Computed values

Hf2(CN2)N2 (space group P-3m1, no. 164)
functional: r²SCAN
net spin moment: 0.0 μ_B/atom

Ti2GeO6 (space group Ibam, no. 72)
functional: r2SCAN+U
net spin moment: 0.0 μ_B/atom

Ca3MnZr4F24 (space group Pm-3m)
functional: r²SCAN
remark: the magnetic order is undecided
net spin moment: 0.2 μ_B/atom

Hg2ZnS3 (space group Cmc2_1, no. 36)
functional: r²SCAN
net spin moment: 0.0 μ_B/atom

Fe2GeO4 (space group Fd-3m, no. 227)
functional: HSE
net spin moment: 0.0 μ_B/atom

Na2Sn2S3 (space group C2/m, no. 12)
functional: r2SCAN+rVV10
net spin moment: 0.0 μ_B/atom

CrMoF6 (space group R-3, no. 148)
functional: r2SCAN+U
net spin moment: 0.0 μ_B/atom

Li3AuBi (space group P21/m)
functional: r²SCAN
net spin moment: 0.0 μ_B/atom

Sc2CuS (space group Cmcm, no. 63)
functional: r²SCAN
net spin moment: 0.0 μ_B/atom

La2PbTe (space group R-3m)
functional: r2SCAN+rVV10
net spin moment: 0.0 μ_B/atom

Na3PS4 (space group I-43m, no. 217)
functional: r2SCAN+rVV10
net spin moment: 0.0 μ_B/atom

MgCoNi (space group Amm2)
functional: r²SCAN
net spin moment: 0.7 μ_B/atom

Hf4Ni3As8 (space group P-4m2, no. 115)
functional: r²SCAN
net spin moment: 0.0 μ_B/atom

TaGe (space group Pnma, no. 62)
functional: r²SCAN
net spin moment: 0.0 μ_B/atom

BaMn2Fe4O11 (space group Cc, no. 9)
functional: r2SCAN+U
net spin moment: 0.3 μ_B/atom

Y2V2O7 (space group Fd-3m, no. 227)
functional: r2SCAN+U
net spin moment: 0.2 μ_B/atom